Computed values

Q: What does HSE06 with a spin-orbit shift give for SnS2 on BiOI?
A: The calculated band gap Eg of BiOI is 1.938 eV and the calculated band gap Eg of SnS2 is 2.457 eV.

Q: What does DFT-r2SCAN give for double perovskite Sr2CeIrO6?
A: The Vzz at the Ir nucleus is -24.9 ×10²¹ V/m² and the asymmetry parameter of the electric field gradient at Ir is 0.09.

Task: estimate the r2SCAN with HSE06 band edges result for a tungsten dopant on a niobium site in monoclinic InNbO4.
Answer: (+/0) thermodynamic transition level above the valence band edge 3.86 eV and (+/0) thermodynamic transition level below the conduction band edge 0.95 eV

Task: estimate the HSE06 + spin-orbit coupling result for holes in LaAs2P3 [P21/m].
Answer: Seebeck coefficient α for a doping density of 1e+18/cm³ at 900 K -2 uV/K

Q: What does DFT-r2SCAN give for Rb3Hg4F12 [No. 204]?
A: The magnitude of CQ(Hg) is 64.7 MHz and the highest ν_NQR(Hg) is 32.4 MHz.

Task: estimate the r2SCAN+rVV10 result for NaAuCl6 [No. 12].
Answer: magnitude of CQ(Au) 29.4 MHz and highest ν_NQR(Au) 15.0 MHz

Task: estimate the DFT-r2SCAN result for the 197Au Mössbauer resonance in Au2AgAl [No. 139].
Answer: quadrupole splitting (QS) at the Au site 0.41 mm/s, Vzz at the Au nucleus 3.91 ×10²¹ V/m² and asymmetry parameter of the electric field gradient at Au 0.00

Task: estimate the DFT-r2SCAN result for Zr8VSn2 [No. 71].
Answer: θCW 296 K